| Crystal | Space group | Case | Theory | Result |
|---|---|---|---|---|
| ScTe2 | P-3m1 | - | r2SCAN+rVV10 | E_form -1.0 eV/atom |
| epsilon-FeSi-type NiSi (201) surface | - | - | the study of adsorption in BEEF-vdW (on RPBE's structures) | standard deviation of the hydrogen adsorption energy over the BEEF-vdW ensemble 0.06 eV; BEEF-vdW ensemble spread in ΔE_ads(CO) 0.10 eV; BEEF-vdW ensemble uncertainty in the adsorption energy difference between H and CO 0.09 eV |
| Ca2ScNbO6 | P21/c | - | r2SCAN | calculated smallest direct gap 3.84 eV |
| Lu2CH2 | P-3m1 | - | r2SCAN | elongation of the Wulff polyhedron 1; flatness of the equilibrium crystal shape 1.82; Wulff area ratio A_{hkl}/A_total for the dominant form 60 %; weighted surface energy γ̄ (Wulff shape) 0.89 J/m²; formation energy at a particle size of 5 nm -0.612 eV/atom; sphericity of the equilibrium crystal shape 0.80 |
| ordered In0.75Al0.25As | P-43m, no. 215 | - | an optimally tuned hybrid (PBE-based, with a spin-orbit correction) | calculated band gap indirectness (E_dir − Eg) from the optimally tuned hybrid 0.00 eV |
| Dy2MnIr3 (11-23) surface | P63/mmc, no. 194 | - | r2SCAN | surface energy γ 2.0 J/m² |
| ordered Hf0.25Zr0.75N | Pm-3m, no. 221 | - | r2SCAN | density 8.84 g/cm^3; atomisation energy per atom 7.24 eV/atom; density of states at the Fermi level 0.32 per eV per atom |
| Ra3Co2O7 | P2/c, no. 13 | - | r2SCAN | density 8.30 g/cm^3; energy relative to the most stable decomposition products 133 meV atom⁻¹; atomisation energy per atom 4.78 eV/atom |
| Hg3BeTe4 | P-43m, no. 215 | O interstitial | r2SCAN+rVV10 | binding energy of an extra oxygen atom to the host lattice 1.65 eV; ΔV on adding one O atom 9.8 Å³; Δμ_tot of the cell upon incorporation of a single O atom 0.00 μB |
| Sr2H3I | P-3m1 | - | HSE06 | calculated band-gap energy 3.0 eV |
| Mg15SnGe8Si8N32 | P1, no. 1 | - | r2SCANh | calculated band gap with SOC 1.73 eV; density 4.03 g/cm^3; energy relative to the most stable decomposition products 103 meV atom⁻¹ |
| Li2Ba4Cd3As6 | Cmcm, no. 63 | - | DD-RSH-CAM with spin-orbit coupling | calculated band-gap energy 1.0 eV |
| LiBaBS3 (21-2) surface | P21/c, no. 14 | - | r2SCAN | surface energy γ 0.3 J/m² |
| La3SiN (100) surface | Pnma, no. 62 | - | r2SCAN | E_vac − EF 2.4 eV |
| Pb4Bi | R-3m | - | r2SCAN | bulk modulus K 46 GPa |
| GeCl2F2 | C2/c, no. 15 | - | r2SCAN+rVV10 | net spin moment 0.0 μB/atom |
| Mg16MnCo15Ge16 | I-42m | - | r2SCAN | E_form -0.2 eV/atom |
| Ag3Cu3P2S8 | P1, no. 1 | C interstitial | the study of a defect in HSE06 (in r2SCAN's lattice) | depth of the defect donor level from the conduction band edge (HSE06 hybrid functional) 2.04 eV; EA − E_VBM of the defect (HSE06) 1.28 eV; HSE06 energy separation between the deepest defect level and the nearest band edge 1.15 eV |
| Ti2VO4 | C2/m | neutral V vacancy, V-rich | r2SCAN+U | formation energy 1.2 eV |
| Y4GaGe3 | Pmm2, no. 25 | - | r2SCAN | volume per atom 23 Å^3/atom |
| ordered GeTe0.25Se0.75 (10-11) surface | R3m, no. 160 | - | r2SCAN+rVV10 | surface energy γ 0.4 J/m² |
| Pd6B | C2/c, no. 15 | - | r2SCAN | net spin moment 0.0 μB/atom |
| Cu2GeTe2Se | Cc, no. 9 | - | HSE06 | calculated band-gap energy 0.2 eV |
| CaYIn | P63/mmc, no. 194 | - | r2SCAN | E_form -0.5 eV/atom |